{"formula": "Al1 La3 S6 Se1 Zn1", "sg": "No. 173", "xc": "r²SCAN+rVV10", "E_f [eV per atom]": -2.0}
{"formula": "LaNb2O6", "sg": "Pmma", "xc": "a learned potential, on slabs that it relaxed and DFT didn't", "weighted surface energy ⟨γ⟩ from the Wulff construction (slabs optimised with an ML potential, not with DFT) [J/m^2]": 1.28, "fractional contribution of the dominant facet family to the Wulff surface area, using MLFF-relaxed rather than DFT-relaxed slabs [%]": 21, "flatness of the equilibrium crystal shape from slabs relaxed with a machine-learning potential rather than DFT": 1.01, "elongation of the equilibrium crystal shape from slabs relaxed with a machine-learned potential rather than DFT": 1.02, "equilibrium morphology sphericity (slabs optimised by ML potential, not by DFT)": 0.95}
{"formula": "Hg2 O6 Os1", "sg": "No. 136", "xc": "r2SCAN", "cell volume per atom [Å3/atom]": 14}
{"formula": "Mo12 O48 Sb1 V1 Zr4", "sg": "No. 143", "xc": "HSE06", "calculated lowest direct bandgap [eV]": 2.00, "calculated band gap in the presence of spin-orbit coupling [eV]": 1.98}